Simulation summary

Formula, Space group, Case, Theory, Result
In₂ZnSc, "P4/mmm, no. 123", -, BLYP, density of states within about 0.2 eV of the Fermi energy 0.357 states/eV per atom; mean Fermi velocity ⟨vF⟩ 7.214 10⁵ m/s
Pt₂Ni₂CoRh, "P1, no. 1", at the lattice parameters of RhCoNi₂Ag₂, HSE06, density of states within about 0.2 eV of the Fermi energy 0.408 states/eV per atom; electron spin polarization in an energy window around EF -38.35 %; largest on-site spin moment 2.340 μ_B
MoHf₈, "I4/mmm, no. 139", -, GAM, density of states within about 0.2 eV of the Fermi energy 1.646 states/eV per atom
InHgPdPt, "Pmmm, no. 47", at a pressure of 8 GPa, WC, density of states within about 0.2 eV of the Fermi energy 0.420 states/eV per atom; mean Fermi velocity ⟨vF⟩ 6.906 10⁵ m/s
RuMn3Ag2, Pm, -, PBEsol, density of states within about 0.2 eV of the Fermi energy 1.051 states/eV per atom; electron spin polarization in an energy window around EF -6.47 %; largest on-site spin moment 3.514 μ_B
Cu₃Rh, "I4/mmm, no. 139", "[100], [001] shear strain component = +2.4%", r2SCAN, density of states within about 0.2 eV of the Fermi energy 0.592 states/eV per atom; mean Fermi velocity ⟨vF⟩ 2.263 10⁵ m/s; E_strained − E_unstrained 2.163 meV per atom; tangential stress 2.338 GPa
Zn₄Pd, "Immm, no. 71", at the lattice parameters of PdCu₄, HSE06, density of states within about 0.2 eV of the Fermi energy 0.221 states/eV per atom
MgHf₄C₂As, "P6̄m2, no. 187", -, vdW-DF-C09, density of states within about 0.2 eV of the Fermi energy 0.598 states/eV per atom